| compound | space group | system | method | result |
|---|---|---|---|---|
| LiLaGe2 | Pnma | (001) surface, 5.4 Å film | DFT (r2SCAN) | EA 2.98 eV |
| tetragonal Li2S4SiZn | I-4, #82 | (100) slab, film thickness 8.3 Å | DFT (r2SCAN) | E_surf 0.63 J/m2 |
| orthorhombic Al8Rh2Ti | Immm, #71 | - | hybrid DFT (HSE06) | DOS within ~0.4 eV of EF 0.256 states/eV per atom |
| RhPtNiAl3 | P4mm | neutral Ni vacancy, 24-atom cell | DFT (r2SCAN) | DOS within ~0.4 eV of EF 0.361 states/eV per atom |